Computed values

MgZnO2 [P3m1], +1% biaxial strain in the (0001) plane
functional: optB88-vdW
strain energy E<sub>s</sub>: 1.584 meV per atom
half-trace of the in-plane stress tensor (compression negative): 1.984 GPa

delta-PbCsI<sub>3</sub>, +3.6% shear, axes [001] and [010]
functional: DFT-PBEsol
strain energy E<sub>s</sub>: 1.241 meV per atom
shear component of the stress tensor: 0.251 GPa